1. diamond-cubic germanium, (O$_{i}$ + Al$_{Ge}$) complex, at the measured lattice, charge -1, Cs symmetry, local vibrational mode: the 3rd highest of 4, mainly a stretch of Ge-Al: r2SCAN (remark: less sure, as it changed much with one k-point) fractional contribution of the defect's aluminum atom to the kinetic energy of the mode 0.74, mode KE fraction on one Ge (2.41 Å from defect Al) 0.17, kinetic energy fraction of the mode localized on the larger contributor of the 2 Ge neighbors at 2.42 Å from the defect Al 0.03, lower of the kinetic energy distribution (KED) fractions for the 2 germanium atoms 2.42 Å from the defect's aluminum 0.02, tilt of the defect Al atom's oscillation direction away from ⟨111⟩ 4 °
2. amorphous multicomponent oxide with In, Ga and Zn cations in a mole ratio of 3:2:1, O atom (bonded to 1 In and 2 Ga; 2.93 Å from the defect) at interstitial H (charge +1; as a hydroxyl; nearest metals Ga at 2.5 Å, In at 2.6 Å, In at 2.8 Å, In at 3.1 Å and In at 3.3 Å): r2SCAN (remark: not checked against measurements; a learned potential made the glass; without the cell's charged background, about 0.2 eV higher per unit of positive charge; with the core hole its sign may differ) O 1s binding energy shift without final-state effects, relative to the O average in the defect-free film -0.33 eV, initial-state O 1s core-level shift (CLS) from the same atom's binding energy in the pristine structure 0.09 eV
3. AlN(10-10), with one OH on each top Al and one H on each top N, etch step *Al + *NH + HF(g) + HF(g) → *Al-F + *NH-H + HF(g) (HF splitting its H-F bond over Al and NH, with a second HF as the proton's relay), 0.93 nm² cell: HSE06-D3(BJ)//r2SCAN+rVV10 (remark: the surface is metastable, as it has a lower form) computed E$_{g}$ of the thin slab before reaction, surface states included 5.85 eV, vacuum-aligned HOMO level of the starting slab -7.55 eV, vacuum-referenced lowest unoccupied eigenvalue of the slab prior to the step -1.69 eV
4. bridged organosilica glass (SiCOH) with 25% CH$_{2}$ and 75% O bridges (simulated as Si$_{32}$C$_{16}$O$_{48}$H$_{32}$), reaction Si-C + HBr → Si-Br + H-C of one molecule with one Si-C bond, at one 1.85 Å bond picked as typical, with the attacked Si bonded to 2 O and 2 C, and the leaving C to 2 H and 2 Si at angles of 110°, 110° and 111° to the bond: r2SCAN on r2SCAN+rVV10 geometries (remark: the same calculation in r2SCAN+rVV10 missed its lab check on reaction energies; the glass is a bond-switching model) energy change on reaction, starting from the free gas and the gas-free glass (negative when favoured) 0.33 eV
5. the gas-phase reaction LaCl3(NCMe) → LaCl3 + MeCN, NCMe: acetonitrile: a collision-limit estimate on ωB97M(2)//PBE0-D3(BJ) (remark: not checked against measurements) upper-limit estimate of log10(k$_{∞}$ / s⁻¹) at T = 400 °C 8.6
6. single Ni-for-Sc substitution in the terminating Sc plane of ScSi(010), axes c < a < b: rev-vdW-DF2 height of Ni relative to the top atomic plane of the clean surface -0.65 angstrom, distance of Ni from the ideal lattice position 0.65 angstrom, nearest Ni–Si separation 2.42 angstrom, nearest Ni–Sc separation 2.76 angstrom, Bader net atomic charge Q(Ni) -0.31 e, maximum host-atom displacement 0.10 angstrom
7. hydroxylated monoclinic HfO2(-111), with 2.3 terminal OH and 2.3 bridging OH per nm², reaction O-H* + O-Mg(OH)* → (O)2Mg* + H2O (condensation; following O-H* + MgCp2 → O-Mg(C5H5)* + CpH and then O-Mg(C5H5)* + H2O → O-Mg(OH)* + CpH; the grafted Mg is bonded to two O and one OH of the surface), 1.31 nm² cell: RPBE//r2SCAN+rVV10 (remark: not checked against measurements) activation energy E$_{a}$ 1.04 eV, backward activation energy from the adsorbed product complex 0.05 eV, overall barrier E$_{b}$ (biggest climb from any state to a downstream state, up to and including desorption) 1.91 eV
8. clean InP(110) surface, reaction Ga(C2H5)3(g) → Ga(C2H5)2* + C2H5* (dissociative adsorption; Ga(C2H5)2 goes to the P atom and C2H5 to the In atom) at two bonded surface atoms (bare In and bare P), 1.47 nm² cell: r2SCAN+rVV10 change in outward dipole moment per cell from the initial surface to the transition state 0.29 e Å, Δμ (outward, per cell), adsorbed products minus pre-step surface 0.38 e Å
9. cubic elemental ruthenium (Ru) in Fm$\bar{3}$m, under a constant hydrostatic tension of 2 GPa, in tension along [111], other stresses relaxed, stress and strain counted from the hydrostatic state: r2SCAN (remark: past the first instability in r2SCAN) volumetric strain at a tensile strain of 20% 13.8 %, volumetric strain at a tensile strain of 22.5% 15.5 %
10. the aqueous equilibrium [La(C6H6O7)(H2O)7]⁺ ⇌ [La(C6H5O7)(H2O)6] + H2O + H⁺, ligand, in any protonation state: citrate: PBE0-D3(BJ)/SMD//B3LYP-D4 with 12 explicit outer waters (remark: the same calculation in ωB97M-V/SMD missed its lab check; the method's mean absolute error on like measurements is 2.2 log units) acid dissociation exponent at 25 °C -0.7
11. N-site dangling bond with two Si back-bonds occupied by O instead of N, near the Si$_{3}$N$_{4}$/Si(001) interface, 0.4 Å into the amorphous Si3N4 from interface 1: r2SCAN (remark: one site in one model; the defect moves or rebonds away from this site; not checked against measurements) ΔE of passivation with O$_{2}$ and N$_{2}$ molecular references at E$_{F}$ = E$_{midgap}$(Si), negative = exothermic -3.52 eV
12. hydroxylated α-cristobalite SiO$_{2}$(101) (single silanols, 4.9 OH/nm²), band of the Si-O stretch of OH bonded to Hf and Si (one mode per cell) at the reacting site after the step Hf-O-H* + ZrCl4 → Hf-O-ZrCl3* + HCl (earlier: HfCl4 binds at O-H and loses Cl as HCl, then H2O replaces the grafted group's Cl with OH, releasing HCl (three times)), 1.6 nm² cell: rev-vdW-DF2 (remark: the product may have lower forms) mean bond distance of the stretching bonds 1.700 angstrom